DFT-HSE06 run on Rb2DyCuSe3 (P63/mmc, No. 194) (remark: 4f levels left out) finished: theoretical band gap = 1.60 eV
r2SCAN+D4 run on Ag2S (I41/amd) finished: theoretical band gap = 0.00 eV [lab value: Ag2S (α): band gap = 1.0 eV (approximate)]
DFT-HSE06 run on Ca5P3H (P63/mcm, No. 193) finished: theoretical band gap = 1.33 eV
DFT-r2SCAN run on Fe9S8 (Fm-3m) finished: theoretical band gap = 0.00 eV
DFT-PBE run on Tb2Mg (I4/mmm, No. 139) (remark: 4f levels left out) finished: theoretical band gap = 0.00 eV
DFT-r2SCAN run on CeVB4 (Cmmm, No. 65) finished: theoretical band gap = 0.00 eV
DFT-PBE run on CaMgCu2As2 (P-3m1) finished: theoretical band gap = 0.00 eV
DFT-r2SCAN run on Mg4TlAs3 (P4/mmm) finished: theoretical band gap = 0.63 eV
DFT-r2SCAN run on Mg3TeS2 (P61, No. 169) finished: theoretical band gap = 2.90 eV
DFT-HSE06 run on zircon-type YAsO4 (I41/amd) finished: theoretical band gap = 6.11 eV
r2SCAN+rVV10 run on MgAl2SbSe4 (P-3m1, No. 164) finished: theoretical band gap = 0.66 eV
DFT-PBE run on Chevrel phase EuMo6S8 finished: theoretical band gap = 0.00 eV
DFT-r2SCAN run on VIrP (Pnma, No. 62) finished: theoretical band gap = 0.28 eV
DFT-HSE06 run on RbBiF6 (R-3, No. 148) finished: theoretical band gap = 5.28 eV
DFT-PBE run on La2CoScO6 (P21/c, No. 14) finished: theoretical band gap = 1.20 eV
DFT-HSE06 run on SmMoO4Cl (C2/m, No. 12) (remark: 4f levels left out) finished: theoretical band gap = 4.05 eV